Relaxed structures from a DFT study of an O vacancy holding one H in amorphous In-Ga-Sn-Zn oxide (In:Ga:Sn:Zn = 2:1:1:2)

They can include metastable forms and reference structures, such as a clean host or a free molecule. Learned potentials proposed many of the starting structures, and made any amorphous part.

A periodic cell (Ga10HIn20O84Sn10Zn20, charge +1), relaxed in r2SCAN:
145
Lattice="12.0614 0 0 0 12.0614 0 0 0 12.0614" pbc="T T T"
O 5.071 10.442 0.019
O 2.042 2.772 0.096
O 10.246 9.543 0.081
In 5.425 1.628 0.153
O 7.238 2.669 0.172
O 0.533 8.177 0.211
Sn 0.18 10.223 0.205
O 3.577 0.563 0.549
O 2.603 5.714 0.478
O 3.752 8.05 0.634
O 11.324 3.063 0.884
In 1.075 4.402 0.886
Ga 2.058 7.425 0.881
O 6.631 7.922 1.021
Zn 6.687 10.113 0.982
O 6.607 5.08 1.216
Zn 11.559 1.162 1.459
O 6.194 0.243 1.665
O 4.628 2.931 1.726
Zn 8.293 0.199 1.82
Sn 2.818 2.043 1.845
Zn 4.187 11.056 1.817
O 9.983 7.344 1.965
Ga 4.997 7.998 1.965
Zn 7.426 3.381 2.07
In 7.947 6.489 2.057
Zn 9.683 9.323 2.092
Ga 10.518 4.013 2.192
O 11.949 10.033 2.227
H 11.632 5.284 2.313
O 7.992 10.298 2.29
O 8.892 4.634 2.433
Zn 5.009 4.697 2.352
O 1.177 1.024 2.49
O 10.127 0.614 2.749
O 1.942 3.746 2.693
O 1.576 7.407 2.668
O 5.104 9.541 2.948
O 4.414 6.574 3.074
O 3.744 0.681 3.174
O 7.795 1.78 3.224
O 2.549 10.406 3.2
Ga 1.211 9.162 3.365
In 5.835 0.799 3.648
In 11.395 6.763 3.59
Zn 10.898 11.124 3.583
O 10.822 3.146 3.797
O 7.28 7.338 3.85
O 6.13 4.571 4.045
Sn 1.988 0.089 4.101
Ga 9.482 1.752 4.146
O 9.585 9.768 4.092
Ga 2.614 6.594 4.215
In 7.402 9.5 4.318
In 0.841 3.584 4.471
O 0.976 5.717 4.642
O 12.005 8.498 4.551
Sn 5.676 6.384 4.832
O 2.554 8.347 4.937
O 0.302 11.33 4.865
In 4.148 9.78 5.01
O 5.974 11.093 4.97
O 1.838 1.884 5.056
O 5.238 1.967 5.247
O 10.117 6.113 5.178
Zn 9.899 4.211 5.337
O 3.766 5.705 5.432
O 8.582 2.886 5.598
O 5.609 8.255 5.642
O 10.298 1.027 5.707
Zn 10.374 9.084 5.663
In 6.544 3.453 5.841
O 3.036 11.586 5.798
O 11.716 3.89 6.215
In 3.459 1.862 6.334
Zn 8.513 6.806 6.336
Zn 1.158 8.385 6.284
O 8.339 8.785 6.319
O 6.856 5.627 6.446
Ga 11.617 11.995 6.405
O 8.17 11.697 6.538
Zn 6.167 12.041 6.769
In 11.524 5.941 6.968
O 11.34 8.028 7.038
O 10.659 10.57 7.116
Sn 8.941 1.333 7.269
O 3.884 9.417 7.339
O 2.174 3.203 7.428
In 3.118 5.095 7.415
O 7.01 1.859 7.461
O 5.016 3.896 7.566
O 1.586 6.626 7.588
Ga 8.478 10.205 7.562
O 0.373 0.859 7.742
O 4.496 0.722 7.758
O 9.466 5.876 7.828
In 5.714 8.507 7.796
Sn 0.139 2.903 7.95
In 2.936 11.231 7.947
O 1.334 9.671 7.966
O 10.102 2.669 8.145
O 4.486 6.572 8.213
O 6.621 10.441 8.237
Zn 2.827 8.104 8.347
Sn 6.178 5.485 8.467
Sn 11.477 9.356 8.595
O 11.793 4.792 8.726
O 7.221 7.248 8.705
In 5.562 2.232 8.939
Zn 9.205 4.266 8.882
O 9.345 9.384 9.045
Zn 9.268 7.251 9.202
O 9.067 0.291 9.276
O 7.19 3.974 9.29
O 2.214 0.868 9.815
O 2.52 4.631 9.758
In 0.879 6.18 9.796
O 11.326 7.655 9.769
O 3.888 10.935 9.817
O 0.368 2.582 9.972
O 5.321 8.737 9.994
Zn 0.229 0.582 10.063
O 11.48 10.732 10.087
O 2.564 7.495 10.193
Sn 5.898 10.764 10.179
Ga 2.451 2.754 10.339
O 6.358 0.704 10.391
O 4.366 2.694 10.558
O 5.825 5.809 10.616
O 9.286 3.627 10.745
Sn 9.41 10.783 10.682
In 8.449 1.698 10.785
In 3.811 5.882 10.845
Zn 11.155 3.689 10.954
In 6.89 7.727 10.957
O 8.785 6.814 11.12
Zn 3.627 9.127 11.061
O 7.576 9.96 11.081
Ga 2.87 11.846 11.125
Zn 7.209 4.483 11.397
O 11.877 5.482 11.588
O 2.1 10.297 11.717
In 10.681 7.313 11.906
O 0.054 0.141 12.023
O 9.105 0.188 12.053

A periodic cell (Ga10HIn20O84Sn10Zn20, charge +1), relaxed in HSE06:
145
Lattice="12.0614 0 0 0 12.0614 0 0 0 12.0614" pbc="T T T"
O 5.096 10.447 0.007
O 2.049 2.77 0.1
O 10.253 9.549 0.071
In 5.415 1.616 0.152
O 7.218 2.656 0.158
O 0.524 8.188 0.217
Sn 0.174 10.226 0.201
O 3.579 0.561 0.542
O 2.592 5.727 0.474
O 3.74 8.062 0.644
O 11.342 3.08 0.904
In 1.089 4.399 0.879
Ga 2.05 7.434 0.882
Zn 6.723 10.054 0.941
O 6.62 7.902 1.008
O 6.61 5.073 1.227
Zn 11.575 1.171 1.47
O 6.17 0.247 1.685
O 4.614 2.928 1.713
Zn 8.286 0.179 1.829
Sn 2.819 2.035 1.843
Zn 4.27 11.088 1.815
Zn 7.454 3.364 2.044
O 9.979 7.334 1.969
Ga 4.99 7.994 1.966
In 7.943 6.48 2.063
Zn 9.696 9.316 2.096
Ga 10.536 4.025 2.212
O 11.949 10.044 2.219
H 11.643 5.303 2.324
O 7.988 10.28 2.284
O 8.902 4.631 2.399
Zn 5.021 4.682 2.372
O 1.2 1.005 2.484
O 1.926 3.723 2.68
O 1.586 7.432 2.667
O 10.124 0.627 2.751
O 5.099 9.534 2.944
O 4.415 6.579 3.082
O 3.751 0.686 3.175
O 7.79 1.771 3.223
O 2.547 10.405 3.243
Ga 1.204 9.171 3.358
In 11.395 6.761 3.612
Zn 10.906 11.14 3.585
In 5.835 0.805 3.663
O 10.827 3.15 3.81
O 7.257 7.343 3.834
Sn 2.003 0.093 4.105
Ga 9.473 1.758 4.148
O 6.113 4.58 4.072
O 9.581 9.785 4.088
Ga 2.62 6.608 4.212
In 7.408 9.497 4.306
In 0.855 3.591 4.47
O 12.001 8.503 4.543
O 0.992 5.713 4.602
Sn 5.668 6.391 4.838
O 2.56 8.343 4.949
O 0.305 11.373 4.864
O 1.872 1.898 5.034
In 4.147 9.772 4.989
O 5.986 11.084 4.958
O 10.127 6.104 5.195
O 5.253 1.958 5.269
Zn 9.927 4.19 5.369
O 3.768 5.716 5.434
O 8.571 2.892 5.592
O 5.605 8.251 5.647
O 10.264 1.016 5.709
Zn 10.375 9.107 5.666
In 6.545 3.458 5.847
O 3.046 11.584 5.801
O 11.75 3.913 6.221
In 3.46 1.861 6.336
Zn 1.153 8.386 6.28
O 8.348 8.786 6.309
Zn 8.511 6.801 6.353
Ga 11.612 12.016 6.404
O 6.846 5.632 6.451
O 8.165 11.699 6.579
Zn 6.169 12.046 6.762
In 11.506 5.95 6.997
O 11.345 8.031 7.041
O 10.688 10.574 7.111
Sn 8.939 1.332 7.282
O 3.881 9.396 7.339
O 2.184 3.214 7.413
In 3.118 5.098 7.401
O 7.023 1.875 7.479
O 5.026 3.897 7.57
O 1.583 6.613 7.588
Ga 8.454 10.189 7.566
O 0.364 0.896 7.722
O 4.494 0.724 7.752
O 9.463 5.88 7.85
In 5.696 8.496 7.8
In 2.968 11.201 7.932
Sn 0.147 2.918 7.952
O 1.34 9.669 7.971
O 10.105 2.685 8.101
O 4.479 6.558 8.213
O 6.608 10.419 8.238
Zn 2.809 8.092 8.352
Sn 6.165 5.486 8.463
Sn 11.485 9.364 8.589
O 11.798 4.797 8.727
O 7.198 7.243 8.702
In 5.557 2.224 8.934
Zn 9.191 4.249 8.889
O 9.354 9.395 9.032
Zn 9.273 7.268 9.208
O 9.075 0.299 9.285
O 7.176 4 9.307
O 2.21 0.873 9.831
O 2.514 4.623 9.771
In 0.874 6.175 9.801
O 11.342 7.669 9.764
O 3.899 10.941 9.809
O 0.369 2.589 9.963
O 5.321 8.737 9.999
Zn 0.231 0.589 10.072
O 11.47 10.731 10.076
O 2.552 7.485 10.198
Sn 5.903 10.757 10.175
Ga 2.456 2.749 10.347
O 6.35 0.691 10.385
O 4.373 2.676 10.549
O 5.792 5.818 10.616
O 9.296 3.571 10.73
Sn 9.416 10.78 10.674
In 8.436 1.677 10.793
In 3.787 5.884 10.839
In 6.881 7.712 10.944
Zn 11.155 3.682 10.971
O 8.792 6.854 11.114
Zn 3.632 9.135 11.076
O 7.584 9.949 11.051
Ga 2.879 11.842 11.118
Zn 7.127 4.462 11.395
O 11.88 5.487 11.593
O 2.08 10.307 11.691
In 10.685 7.321 11.905
O 0.008 0.129 12.023
O 9.067 0.162 12.045

A periodic cell (Ga10HIn20O84Sn10Zn20, net moment 1 μB), relaxed in r2SCAN:
145
Lattice="12.0614 0 0 0 12.0614 0 0 0 12.0614" pbc="T T T"
O 9.089 0.165 0.028
O 5.107 10.438 0.048
O 2.035 2.79 0.118
O 10.25 9.527 0.111
In 5.443 1.661 0.174
O 7.288 2.659 0.222
Sn 0.178 10.204 0.226
O 0.522 8.151 0.261
O 2.624 5.69 0.529
O 3.596 0.578 0.563
O 3.772 8.03 0.628
H 9.85 5.168 0.796
O 11.329 3.074 0.923
In 1.049 4.409 0.95
Ga 2.072 7.41 0.891
Zn 6.734 10.058 0.982
O 6.64 7.903 1.056
O 6.708 5.055 1.249
Zn 11.571 1.195 1.461
O 6.163 0.264 1.71
O 4.637 2.963 1.732
Zn 8.284 0.206 1.842
Zn 4.288 11.105 1.834
Sn 2.826 2.054 1.86
Ga 10.311 4.212 2.008
O 9.934 7.391 1.992
Ga 4.996 8.015 1.982
In 7.969 6.477 2.15
Zn 9.677 9.344 2.125
Zn 7.4 3.379 2.165
O 11.967 10.035 2.254
O 7.981 10.315 2.33
Zn 5.019 4.728 2.357
O 1.19 1.012 2.488
O 10.155 0.603 2.741
O 1.958 3.741 2.729
O 1.639 7.418 2.691
O 8.756 4.625 2.987
O 5.1 9.553 2.969
O 4.435 6.58 3.086
O 3.745 0.691 3.199
O 7.817 1.751 3.249
O 2.555 10.39 3.288
Ga 1.204 9.151 3.406
In 11.439 6.682 3.528
O 10.789 3.23 3.644
Zn 10.901 11.123 3.601
In 5.841 0.8 3.702
O 7.262 7.362 3.901
Sn 1.976 0.09 4.117
Ga 9.555 1.795 4.093
O 6.078 4.571 4.083
O 9.58 9.789 4.133
Ga 2.614 6.581 4.237
In 0.737 3.552 4.435
In 7.401 9.518 4.366
O 11.994 8.43 4.546
O 0.985 5.689 4.658
Zn 9.531 4.421 4.866
Sn 5.663 6.399 4.865
O 0.3 11.306 4.888
O 2.553 8.321 4.991
In 4.119 9.787 5.035
O 5.961 11.098 5.014
O 1.797 1.881 5.063
O 10.084 6.211 5.195
O 5.21 1.98 5.271
O 3.767 5.707 5.457
O 8.568 2.924 5.595
O 10.328 1.049 5.662
O 5.591 8.272 5.668
Zn 10.379 9.009 5.657
O 3.021 11.614 5.839
In 6.505 3.467 5.881
O 11.693 3.831 6.197
In 3.424 1.827 6.342
Zn 1.137 8.293 6.309
Zn 8.479 6.854 6.415
O 8.318 8.83 6.365
Ga 11.599 11.98 6.415
O 6.846 5.64 6.469
O 8.18 11.748 6.544
Zn 6.17 12.032 6.825
In 11.436 5.851 6.904
O 11.334 7.981 7.066
O 10.644 10.549 7.125
Sn 8.933 1.432 7.159
In 3.116 5.079 7.435
O 3.9 9.443 7.372
O 7 1.887 7.475
O 2.197 3.169 7.474
O 5.022 3.914 7.601
O 1.599 6.614 7.601
Ga 8.545 10.276 7.593
O 0.37 0.834 7.749
O 4.498 0.725 7.789
In 5.742 8.539 7.811
Sn 0.138 2.889 7.927
O 9.435 5.875 7.86
O 1.336 9.649 7.984
In 2.921 11.234 7.992
O 10.102 2.615 8.196
O 4.486 6.582 8.225
O 6.647 10.474 8.265
Zn 2.854 8.091 8.352
Sn 6.174 5.499 8.506
Sn 11.483 9.329 8.613
O 11.778 4.777 8.695
O 7.216 7.257 8.714
Zn 9.226 4.249 8.885
In 5.551 2.242 8.961
O 9.359 9.369 9.065
Zn 9.286 7.258 9.224
O 9.059 0.209 9.316
O 7.196 3.986 9.319
In 0.878 6.175 9.747
O 2.21 0.847 9.837
O 2.529 4.631 9.757
O 11.33 7.646 9.805
O 3.897 10.935 9.858
O 0.376 2.576 9.963
O 5.335 8.746 10.009
Zn 0.22 0.57 10.071
O 11.505 10.703 10.108
O 2.569 7.494 10.209
Sn 5.914 10.77 10.207
O 6.359 0.717 10.417
Ga 2.429 2.755 10.353
O 4.354 2.695 10.579
O 9.305 3.581 10.734
O 5.824 5.803 10.655
Sn 9.425 10.761 10.714
In 8.459 1.657 10.785
In 3.8 5.873 10.874
Zn 11.176 3.665 11
In 6.888 7.714 10.982
O 8.78 6.809 11.104
Zn 3.63 9.123 11.067
O 7.585 9.935 11.104
Ga 2.864 11.842 11.162
Zn 7.31 4.479 11.415
O 11.957 5.465 11.54
O 2.107 10.286 11.756
O 0.048 0.129 12.036
In 10.68 7.228 11.953

A periodic cell (Ga10HIn20O84Sn10Zn20, net moment 1 μB), relaxed in HSE06:
145
Lattice="12.0614 0 0 0 12.0614 0 0 0 12.0614" pbc="T T T"
O 9.052 0.129 0.048
O 5.137 10.446 0.04
O 2.05 2.772 0.114
O 10.259 9.524 0.117
In 5.432 1.655 0.17
O 7.268 2.643 0.207
Sn 0.178 10.201 0.22
O 0.516 8.155 0.265
O 2.624 5.701 0.528
O 3.602 0.575 0.557
O 3.759 8.043 0.637
H 9.875 5.187 0.782
O 11.351 3.092 0.933
In 1.077 4.395 0.923
Ga 2.065 7.416 0.892
O 6.621 7.884 1.045
Zn 6.765 10.001 0.955
O 6.709 5.048 1.248
Zn 11.591 1.201 1.459
O 6.149 0.286 1.736
O 4.622 2.96 1.721
Zn 4.357 11.13 1.827
Zn 8.27 0.183 1.859
Sn 2.829 2.04 1.861
Ga 10.335 4.234 2.003
O 9.92 7.377 1.993
Ga 4.984 8.016 1.985
Zn 7.419 3.357 2.133
In 7.957 6.471 2.147
Zn 9.675 9.331 2.131
O 11.981 10.04 2.246
O 7.964 10.294 2.341
Zn 5.031 4.715 2.372
O 1.211 0.987 2.481
O 10.165 0.604 2.729
O 1.938 3.713 2.707
O 1.653 7.442 2.691
O 8.759 4.618 2.95
O 5.079 9.553 2.965
O 4.435 6.585 3.093
O 3.746 0.689 3.202
O 7.825 1.743 3.25
Ga 1.198 9.155 3.403
O 2.545 10.387 3.357
O 10.791 3.246 3.648
In 11.437 6.684 3.551
Zn 10.917 11.127 3.593
In 5.834 0.806 3.721
O 7.24 7.371 3.882
Sn 1.981 0.098 4.128
Ga 9.569 1.8 4.056
O 6.075 4.593 4.1
O 9.584 9.799 4.127
Ga 2.623 6.591 4.233
In 0.744 3.563 4.431
In 7.41 9.515 4.37
O 11.995 8.433 4.546
O 1.003 5.685 4.613
Zn 9.506 4.437 4.827
Sn 5.656 6.414 4.869
O 0.293 11.35 4.894
O 1.818 1.898 5.043
O 2.565 8.307 5.013
In 4.114 9.783 5.022
O 5.973 11.097 5.011
O 10.08 6.21 5.211
O 5.201 1.994 5.273
O 3.775 5.713 5.457
O 10.302 1.06 5.636
O 8.537 2.956 5.582
O 5.597 8.279 5.67
Zn 10.381 9.024 5.664
In 6.476 3.488 5.886
O 3.021 11.626 5.855
O 11.735 3.854 6.207
In 3.418 1.817 6.344
Zn 1.136 8.276 6.314
O 8.331 8.853 6.367
Ga 11.574 12.001 6.416
O 6.829 5.656 6.473
Zn 8.465 6.868 6.455
O 8.188 11.781 6.589
Zn 6.178 12.023 6.838
In 11.397 5.846 6.932
Sn 8.913 1.498 7.093
O 11.336 7.974 7.073
O 10.657 10.55 7.128
In 3.116 5.078 7.423
O 3.907 9.433 7.37
O 6.997 1.921 7.476
O 2.208 3.169 7.473
O 5.027 3.924 7.611
O 1.601 6.597 7.607
Ga 8.563 10.297 7.612
O 0.341 0.865 7.735
O 4.502 0.727 7.784
In 5.741 8.546 7.813
Sn 0.142 2.901 7.928
O 9.424 5.877 7.887
O 1.343 9.641 7.99
In 2.95 11.208 7.988
O 10.092 2.619 8.16
O 4.478 6.577 8.22
O 6.652 10.466 8.272
Zn 2.857 8.072 8.354
Sn 6.159 5.508 8.503
Sn 11.495 9.325 8.614
O 11.774 4.775 8.702
O 7.198 7.257 8.706
Zn 9.203 4.228 8.897
In 5.547 2.236 8.954
O 9.378 9.368 9.063
Zn 9.297 7.274 9.238
O 7.182 4.018 9.331
O 9.072 0.168 9.369
In 0.878 6.168 9.744
O 2.204 0.838 9.842
O 2.526 4.622 9.769
O 11.347 7.646 9.805
O 3.913 10.939 9.856
O 0.38 2.577 9.952
O 5.342 8.75 10.009
Zn 0.217 0.565 10.07
O 11.512 10.676 10.113
O 2.564 7.484 10.214
Sn 5.928 10.764 10.209
Ga 2.43 2.743 10.348
O 6.353 0.708 10.412
O 4.356 2.671 10.565
O 5.794 5.814 10.65
O 9.306 3.519 10.728
Sn 9.434 10.743 10.73
In 8.455 1.615 10.801
In 3.78 5.874 10.868
Zn 11.173 3.663 11.002
In 6.881 7.701 10.971
O 8.785 6.84 11.108
Zn 3.64 9.129 11.078
O 7.593 9.911 11.088
Ga 2.875 11.837 11.156
Zn 7.257 4.455 11.405
O 11.97 5.465 11.542
O 2.097 10.294 11.745
O 0.009 0.113 12.029
In 10.687 7.225 11.958

A periodic cell (Ga10HIn20O84Sn10Zn20, charge -1), relaxed in r2SCAN:
145
Lattice="12.0614 0 0 0 12.0614 0 0 0 12.0614" pbc="T T T"
O 9.069 0.171 0.013
O 5.111 10.449 0.044
O 10.253 9.548 0.095
In 5.445 1.694 0.18
O 7.304 2.665 0.215
O 2.006 2.838 0.154
Sn 0.174 10.206 0.236
O 0.516 8.151 0.287
O 2.603 5.684 0.526
O 3.595 0.598 0.56
O 3.776 8.025 0.621
H 9.656 5.079 0.758
O 11.31 3.103 0.948
Ga 2.075 7.407 0.894
In 1.001 4.46 1.041
O 6.628 7.907 1.047
Zn 6.742 10.033 0.969
O 6.727 5.051 1.246
Zn 11.558 1.234 1.465
O 6.156 0.286 1.711
O 4.632 2.962 1.744
Zn 8.278 0.21 1.833
Zn 4.325 11.133 1.827
Sn 2.815 2.066 1.869
O 9.854 7.435 1.909
Ga 10.395 4.38 2.05
Ga 4.992 8.013 1.983
Zn 7.501 3.387 2.137
In 7.981 6.47 2.146
Zn 9.652 9.345 2.123
O 11.973 10.031 2.259
O 7.963 10.33 2.335
Zn 5.066 4.712 2.371
O 1.185 1.002 2.482
O 10.152 0.575 2.726
O 1.711 7.397 2.708
O 1.984 3.734 2.777
O 8.773 4.638 3.028
O 5.091 9.56 2.96
O 4.467 6.577 3.091
O 3.738 0.677 3.198
O 7.829 1.749 3.25
O 2.535 10.361 3.303
In 11.51 6.521 3.437
Ga 1.187 9.11 3.406
Zn 10.903 11.11 3.595
In 5.84 0.826 3.702
O 10.789 3.186 3.666
O 7.276 7.375 3.899
Sn 1.963 0.067 4.107
Ga 9.575 1.782 4.073
O 6.095 4.578 4.098
O 9.574 9.793 4.137
Ga 2.632 6.569 4.275
In 7.401 9.527 4.375
In 0.726 3.538 4.455
O 11.972 8.318 4.481
O 1.053 5.659 4.784
Zn 9.56 4.395 4.878
Sn 5.69 6.412 4.864
O 0.294 11.273 4.896
O 2.553 8.317 5.018
In 4.112 9.791 5.021
O 5.954 11.115 5.01
O 1.767 1.843 5.071
O 10.103 6.201 5.199
O 5.188 2.005 5.263
O 3.816 5.725 5.479
O 8.549 2.922 5.621
Zn 10.395 8.931 5.602
O 10.32 1.035 5.658
O 5.601 8.297 5.656
O 3.021 11.602 5.831
In 6.498 3.476 5.891
O 11.651 3.797 6.199
In 3.405 1.822 6.332
Zn 1.143 8.272 6.314
Zn 8.511 6.83 6.384
O 8.325 8.817 6.362
Ga 11.594 11.975 6.415
O 6.853 5.651 6.477
O 8.177 11.744 6.53
Zn 6.167 12.026 6.834
In 11.474 5.847 6.863
Sn 8.918 1.437 7.142
O 11.358 7.988 7.055
O 10.637 10.543 7.119
O 2.184 3.186 7.439
In 3.116 5.087 7.432
O 3.907 9.44 7.379
O 6.977 1.862 7.482
O 5.02 3.919 7.609
O 1.616 6.629 7.626
Ga 8.574 10.274 7.567
O 0.38 0.83 7.743
O 4.475 0.732 7.789
In 5.755 8.546 7.801
Sn 0.13 2.886 7.932
O 9.457 5.884 7.855
O 1.342 9.659 7.991
In 2.918 11.225 7.982
O 10.095 2.595 8.202
O 4.49 6.588 8.227
O 6.651 10.482 8.26
Zn 2.872 8.087 8.368
Sn 6.177 5.506 8.513
Sn 11.487 9.337 8.607
O 11.797 4.786 8.663
O 7.212 7.267 8.716
Zn 9.247 4.256 8.861
In 5.532 2.251 8.966
O 9.361 9.37 9.059
Zn 9.289 7.267 9.206
O 9.044 0.204 9.306
O 7.207 3.99 9.301
O 2.525 4.627 9.755
In 0.87 6.174 9.756
O 11.335 7.662 9.807
O 2.204 0.88 9.871
O 3.891 10.949 9.855
O 0.353 2.585 9.971
O 5.33 8.758 10.005
Zn 0.218 0.581 10.092
O 11.505 10.724 10.093
O 2.573 7.488 10.223
Sn 5.913 10.777 10.202
O 6.344 0.728 10.415
Ga 2.41 2.775 10.398
O 4.347 2.718 10.595
O 9.302 3.581 10.705
O 5.823 5.799 10.656
Sn 9.426 10.767 10.704
In 8.449 1.661 10.763
In 3.798 5.854 10.889
In 6.879 7.71 10.974
Zn 11.162 3.657 11.059
O 8.762 6.791 11.065
Zn 3.627 9.124 11.067
O 7.584 9.936 11.096
Ga 2.868 11.849 11.167
Zn 7.418 4.509 11.418
O 11.936 5.472 11.533
O 2.1 10.292 11.747
In 10.657 7.215 11.956
O 0.031 0.133 12.051

A periodic cell (Ga10HIn20O84Sn10Zn20, charge -1), relaxed in HSE06:
145
Lattice="12.0614 0 0 0 12.0614 0 0 0 12.0614" pbc="T T T"
O 9.033 0.135 0.035
O 5.139 10.46 0.038
O 2.026 2.812 0.147
O 10.261 9.551 0.102
In 5.435 1.691 0.178
O 7.286 2.647 0.204
Sn 0.172 10.204 0.226
O 0.504 8.154 0.282
O 2.611 5.698 0.522
O 3.603 0.594 0.555
O 3.748 8.056 0.64
H 9.689 5.098 0.726
Ga 2.06 7.413 0.889
Zn 6.768 9.981 0.946
O 11.339 3.133 0.965
In 1.042 4.438 1.004
O 6.596 7.89 1.035
O 6.729 5.043 1.241
Zn 11.584 1.244 1.457
O 6.146 0.315 1.74
O 4.617 2.961 1.733
Zn 4.383 11.154 1.822
Zn 8.265 0.19 1.851
Sn 2.821 2.049 1.871
O 9.813 7.429 1.881
Ga 10.423 4.426 2.044
Ga 4.971 8.02 1.988
Zn 7.525 3.368 2.109
In 7.963 6.469 2.14
Zn 9.64 9.33 2.123
O 11.996 10.032 2.248
O 7.942 10.313 2.347
Zn 5.081 4.701 2.382
O 1.208 0.979 2.476
O 10.171 0.574 2.706
O 1.715 7.413 2.704
O 1.962 3.706 2.752
O 8.779 4.637 2.986
O 5.069 9.564 2.962
O 4.46 6.585 3.101
O 3.741 0.673 3.203
O 7.846 1.744 3.26
Ga 1.186 9.109 3.399
O 2.525 10.359 3.369
In 11.539 6.51 3.469
Zn 10.925 11.107 3.577
In 5.837 0.829 3.725
O 10.793 3.205 3.678
O 7.253 7.385 3.88
Ga 9.603 1.781 4.027
Sn 1.969 0.075 4.119
O 6.094 4.603 4.11
O 9.582 9.8 4.124
Ga 2.659 6.574 4.263
In 7.411 9.524 4.379
In 0.735 3.548 4.452
O 11.981 8.318 4.486
O 1.094 5.649 4.742
Zn 9.533 4.411 4.835
Sn 5.687 6.429 4.869
O 0.285 11.325 4.898
O 1.796 1.863 5.05
O 2.573 8.298 5.032
In 4.109 9.787 5.011
O 5.97 11.115 5.011
O 10.097 6.197 5.224
O 5.18 2.02 5.264
O 3.832 5.729 5.484
O 10.29 1.052 5.632
O 8.511 2.974 5.628
Zn 10.4 8.944 5.604
O 5.609 8.305 5.662
O 3.022 11.61 5.846
In 6.466 3.501 5.896
O 11.702 3.822 6.215
In 3.402 1.813 6.337
Zn 1.141 8.233 6.307
Zn 8.498 6.841 6.418
O 8.342 8.839 6.359
Ga 11.564 11.998 6.412
O 6.834 5.67 6.482
O 8.19 11.775 6.577
In 11.416 5.839 6.907
Zn 6.179 12.017 6.851
Sn 8.896 1.503 7.08
O 11.359 7.979 7.063
O 10.653 10.54 7.118
O 2.198 3.183 7.447
In 3.115 5.084 7.419
O 3.913 9.426 7.378
O 6.97 1.881 7.486
O 5.027 3.927 7.618
O 1.614 6.607 7.631
Ga 8.594 10.292 7.584
O 0.348 0.861 7.727
O 4.475 0.731 7.785
In 5.751 8.553 7.806
Sn 0.134 2.896 7.939
O 9.436 5.885 7.887
O 1.351 9.647 7.999
In 2.946 11.195 7.978
O 10.084 2.597 8.17
O 4.476 6.577 8.231
O 6.654 10.474 8.269
Zn 2.865 8.071 8.369
Sn 6.162 5.515 8.511
Sn 11.5 9.332 8.606
O 11.785 4.782 8.683
O 7.189 7.27 8.707
Zn 9.221 4.233 8.875
In 5.526 2.243 8.96
O 9.379 9.371 9.055
Zn 9.292 7.287 9.22
O 7.194 4.021 9.312
O 9.06 0.166 9.362
O 2.516 4.617 9.768
In 0.866 6.169 9.756
O 11.347 7.661 9.805
O 2.196 0.871 9.874
O 3.908 10.955 9.854
O 0.352 2.584 9.965
O 5.332 8.762 10.009
Zn 0.212 0.574 10.088
O 11.513 10.696 10.097
O 2.565 7.479 10.229
Sn 5.926 10.772 10.205
O 6.34 0.719 10.412
Ga 2.411 2.76 10.389
O 4.349 2.692 10.58
O 5.794 5.808 10.649
O 9.298 3.523 10.706
Sn 9.434 10.75 10.72
In 8.444 1.617 10.783
In 3.779 5.855 10.872
In 6.867 7.697 10.965
Zn 11.155 3.662 11.065
O 8.759 6.817 11.063
Zn 3.633 9.133 11.079
O 7.591 9.912 11.082
Ga 2.877 11.848 11.16
Zn 7.377 4.482 11.405
O 11.952 5.475 11.539
O 2.089 10.303 11.732
O 12.056 0.119 12.042
In 10.654 7.206 11.963
